alpha-Al₂O₃ [R-3c], complex of gallium replacing aluminum and carbon replacing aluminum, charge-state-specific ground-state geometry by r2SCAN (remark: the supercell may bias an open shell's anisotropy; not checked against measurements) -> rate of change of the formation energy with equibiaxial tensile strain in (001), charge +3, Fermi level at the top of the valence band 125 meV/%, minimum ∂E_form/∂ε over orientations, uniaxial tension along [100] with lateral relaxation, charge state +3, Fermi level at Ev 36 meV/%, formation energy change per unit tensile strain under [100] uniaxial stress, highest value over orientations, q = +3, EF at the valence band maximum 54 meV/%
amorphous In-Zn oxide (In:Zn = 1:5), Zn atom (bonded to 4 O; to 5 O without the defect; 2.72 Å from the defect) at an O vacancy with one H 3.5 Å away (charge -1; as H on metal; the missing O was bonded to 1 In and 3 Zn; the metals nearest to the vacant site are In at 1.6 Å, Zn at 1.9 Å, Zn at 2.6 Å, Zn at 2.6 Å and Zn at 3.0 Å) by r2SCAN (remark: not checked against measurements; a learned potential made the glass; metals trap two of the electrons, and in HSE06 such forms are almost never as stable as charge +1; includes a lasting rearrangement of the glass; without the cell's charged background, about 0.2 eV higher per unit of positive charge; with the core hole its sign may differ) -> initial-state Zn 1s core-level binding energy shift relative to the Zn average in the defect-free film -0.25 eV, Zn 1s binding energy shift in the initial-state approximation, relative to the same atom without the defect -0.22 eV
monoclinic Al₇BN₈ [Cm], lead replacing boron, chemically ordered alloy by r2SCAN with HSE06 band edges (remark: this method missed its lab check) -> q_max (stable charge states) 1 e, lowest thermodynamically stable charge state -1 e
one additional O atom incorporated in an amorphous TiB₂ matrix, single cell, highest saddle of the easiest percolating path, neighbours B 1.75, Ti 2.00, Ti 2.02, Ti 2.02 Å, no ZPE by RPBE on rescaled r2SCAN geometries (remark: not checked against measurements; for H in metallic glasses such barriers are mostly above the measured ones; a learned potential made the glass) -> per-atom permeation barrier with respect to gaseous triplet O₂ -0.27 eV, diffusivity activation energy (Ea) 2.91 eV
amorphous SiO₂ terminated with free OH groups at 1.4 per nm², etch step (*O)2Si(OH)2 + H2O(g) → (*O)Si(OH)3 + *OH (H2O breaking the Si-O back bond; once the site has reacted with 1 H2O), Si site with initial Si-O bond lengths of 1.61, 1.62, 1.63 and 1.63 Å, cleavage of the 1.63 Å bond, 1.45 nm² surface cell by r2SCAN+rVV10 (remark: one patch of a glass that a learned potential made; one site of one small amorphous model; the surface is metastable, as it has a lower form) -> computed E_gap (thin slab, incl. surface states, before reaction) 5.76 eV, computed thin-slab band gap including surface states at the transition state 5.64 eV, computed band gap of the thin slab with adsorbed products, including surface states 5.92 eV
hexagonal TiB₂ [P6/mmm], carbon interstitial, a further low-energy position, C adjacent to 4 B and 2 Ti, 1.54 Å off the closest undisplaced Ti site by RPBE on rescaled r2SCAN geometries (remark: not checked against measurements) -> relative energy above the r2SCAN lowest-energy site, where C has 2 B nearest neighbors and host B atoms are relaxed off their lattice sites, no ZPE 0.05 eV
tetragonal Ta₄N₃ [I4/mmm], iron replacing nitrogen, NaCl-type lattice with ordered vacancies, most favourable of the nonequivalent sites by r2SCAN (remark: not checked against measurements; the ideal crystal is unstable in this method) -> defect formation energy of dissolved Fe, chemical potentials set by bulk Fe and N₂ 6.09 eV
HO₂⁻-mediated oxidation of the Si-Si bond of Si(OH)₃-Si(SiH₃)₂GeH₃ (cluster model for SiGe) in water, microsolvated by 3 additional H2O, c(etchant) = 1 mol/L, oxidation in multiple steps by ωB97M-V/SMD//B3LYP-D4 (remark: this method missed its lab check) -> Eel(reactant complex) − Eel(separated reactants) -91.2 kJ/mol, electronic energy change from the separated reactants to the first transition state (forming the Si-O bond) -56.0 kJ/mol, electronic energy of INT (adduct) relative to infinitely separated reactants -82.3 kJ/mol, electronic energy of the second transition state relative to the separated reactants (Si-O forms, Si-Si breaks, O-O breaks and 2 H transfers) -48.8 kJ/mol, Eel(product complex) − Eel(separated reactants) -599.3 kJ/mol
Cl in-diffusion at Si-terminated NbSi₂(10-12), 1.0 × 10¹⁴ Cl atoms/cm², from the preferred adsorption site to the preferred site up to 2.15 Å below the surface by RPBE + harmonic transition-state theory on rescaled rev-vdW-DF2 geometries and vibrations (remark: not checked against measurements; a host atom moved far off its site; a lower route may have been missed; rough, as the saddle is mainly a motion of other atoms) -> decadic logarithm of the 200 °C rate coefficient in s⁻¹ -59.8, decadic logarithm of the 300 °C rate coefficient in s⁻¹ -47.2, decadic logarithm of the 400 °C rate coefficient in s⁻¹ -38.4
zinc-blende InP, migration of the tantalum interstitial, path: the lowest for long-range travel, charge +4 by PBEsol (remark: the same calculation in r2SCAN missed its lab check) -> ΔP_min, lowest principal value of the transition-state elastic dipole tensor less the orientational average of the ground-state one (P > 0 for expansion) 0.5 eV, second-largest eigenvalue of the migration dipole tensor P_sad − ⟨Pgs⟩, ground state averaged over its orientations, positive sign for dilation 3.2 eV, maximum eigenvalue of the elastic dipole difference P_saddle − ⟨Pgs⟩, with ⟨ ⟩ the average over orientations (positive = expansive) 3.2 eV
the reaction Si2H6* → SiH3SiH2* + H* on Mo(321) precovered with 6.3 I per nm², 1.11 nm² cell by RPBE//rev-vdW-DF2 (remark: not checked against measurements; the layer rearranges into a higher form than its reference, and a lower one may exist; an adsorbate has partly split; an adsorbed state may be short-lived; it may split as it lands) -> reaction energy for separately adsorbed reactants and products -0.80 eV
the reaction Co(EtCp)2* → Co(cyclo[C(CHCH3)CHCHCHCH])(EtCp)* + H* on Si-terminated CoSi2(111) precovered with 4.0 CH3 per nm², 1.49 nm² cell by rev-vdW-DF2 -> carbon-hydrogen distance in the activated complex (bond being broken) 1.76 Å, ν‡ (magnitude of the imaginary frequency, fixed slab) 654 cm-1, q_Bader(ads) at the TS 0.12 e, ΔZPE‡ (forward) -0.22 eV
bare In0.5Ga0.5As(110), etch step HBr(g) → Br (on 1 In) + H (on 1 As) (HBr splitting its H-Br bond, starting over In and As), 1.46 nm² cell by RPBE//r2SCAN+rVV10 (remark: not checked against measurements; the alloy is an ordered stand-in) -> adsorption energy ΔE_ads of the unreacted species (more negative = more strongly bound) 0.05 eV, product energy minus the sum of the isolated reactant energies -0.76 eV, reaction energy of the same dissociation, from separated reactants to the lowest product found (bonding may differ from the equation) -0.87 eV
N2O adsorbed on Ru(0001) precovered with 3.1 Me-amd per nm², 1.59 nm² cell, Me-amd: N,N'-dimethylacetamidinate by rev-vdW-DF2 (remark: this method missed its lab check on clean surfaces; an adsorbed state may be short-lived; the clean surface's cell may differ in width) -> ΔE_ads relative to the clean surface (positive = weaker adsorption) 0.02 eV
HfZrO4 [P21], Bi on Hf's site, an ordered alloy by r2SCAN with HSE06 band edges (remark: a further charge may be stable; this method missed its lab check) -> q_max (stable charge states) 1 e, lowest thermodynamically stable charge state -1 e
amorphous mixed oxide of indium, gallium and zinc in the atomic proportions 3:2:1, O atom (bonded to 3 In and 1 Ga at 1.87 to 2.37 Å), melt-quench model no. 6, without defects by r2SCAN with semicore states (remark: such values missed their lab check; a learned potential made the glass) -> ¹⁷O quadrupole coupling constant (C_Q) 3.00 MHz